| Formula | Case | Functional | Remark | Energy change of reaction from isolated reactants to adsorbed products [eV] | E(separated products) − E(separated reactants) [eV] |
|---|---|---|---|---|---|
| F-terminated amorphous HfO$_{2}$ (6.7 F nm⁻²) | reaction Ru(tmm)(CO)3 → Ru(tmm)(CO)2* + CO (Ru(tmm)(CO)3 = tricarbonyl(trimethylenemethane)ruthenium) at a full inhibitor layer of aniline (bound by aniline → aniline*; 3.3 per nm²), 1.19 nm² surface unit cell | ωB97M-V//r2SCAN+rVV10 | not checked against measurements; one patch of a glass that a learned potential made; the slab has a lower form | 0.96 | 1.14 |